First-principles data

trigonal TaCr₂CN₂ (P3m1)
functional: PET-OMat-S (machine-learned potential)
ΔEf: -0.5 eV/atom

C18H16Se2 (P21/c)
functional: RS-DDH
calculated energy gap: 4.5 eV

monoclinic Ba₂Sc₂O₅ (C2/m)
functional: rigid-ion Morse (force field)
atomic volume: 17 Å³ per atom

Nb5Ge3 (I4/mcm), -0.5% biaxial strain in the (100) plane
functional: r²SCAN
lattice parameter c: 11.97 Å
crystal density: 8.489 g/cm³
⟨dNN⟩: 2.623 Å
shortest Ge–neighbor distance in the first coordination shell: 2.537 Å
longest Ge–X distance (X = first-shell neighbor): 2.992 Å
εzz (z normal to the (100) plane): 0.304 %
experimental value: unstrained Nb5Ge3 (W5Si3 type, I4/mcm): density = 8.55 g/cm³ (X-ray density); unstrained Nb5Ge3 (α, Mo5Si3 type, I4/mcm): a = 10.148, c = 5.152 Å

rhombohedral CsBiCl₆ (R-3m)
functional: GGA-PBEsol
atomic volume: 34 Å³ per atom

trigonal ScBiH₂ClI₃ (P3m1), on the lattice of YScH2ClI3
functional: LDA
calculated energy gap: 0.4 eV

Cu2SnGeO6 (Pmm2), -1.5% biaxial strain in the (001) plane
functional: PBEsol+DMFT
largest screened d-shell local moment in the paramagnetic phase: 0.928 μ_B
largest instantaneous d-electron local moment: 0.974 μ_B

orthorhombic GaAlPSb (Pmc2₁)
functional: GGA-PBEsol
K0: 66 GPa

trigonal Mo₂Ru₃ (P3m1), at 12 GPa
functional: GGA-PBEsol
atomic volume: 14 Å³ per atom

Ag2MnSeO6 (R3), spins parallel
functional: BLYP
net magnetic moment μ: 0.3 μB/atom

monoclinic Sn₄Si₇C (Pm)
functional: SG4
remark: doubtful: it includes the strain energy of another functional's geometry
ΔEf: 0.3 eV/atom

trigonal Na₂HfF₆ (P-31m)
functional: MS-B86bl
atomic volume: 15 Å³ per atom

monoclinic C₂H₆Zn (P2₁/c), at 4 GPa
functional: evGW@r²SCAN
calculated energy gap: 6.7 eV

orthorhombic VW₂Si₆ (Immm), +1.6% uniaxial strain along [100]
functional: r²SCAN
atomic volume: 13 Å³ per atom

tetragonal TaWNb₂Si₄P₄ (I4mm)
functional: rev-vdW-DF2
remark: doubtful: it includes the strain energy of another functional's geometry
ΔEf: -0.6 eV/atom

tetragonal Hg₂Be₃S₄Se (I-4m2)
functional: r²SCAN
elastic tensor component C13: 61.59 GPa
elastic tensor component C33: 124.3 GPa
elastic tensor component C44: 40.68 GPa
ν (Hill average): 0.302
aggregate compressional wave velocity VP: 4.723 km s⁻¹
shear sound speed (polycrystalline): 2.513 km s⁻¹